Computed values

amorphous silicon aluminum calcium oxynitride (Al/(Si+Al+Ca) = 0.07, Ca/(Si+Al+Ca) = 0.06, N/(N+O) = 0.76) by r²SCAN+rVV10 (remark: a learned potential made the glass) => mass density ρ_m 2.951 g/cc, E 200.036 GPa, mean cationic coordination number ⟨CN⟩ 4.131, mean bond distance 1.799 Å, energy of formation ΔE_f -1.514 eV per atom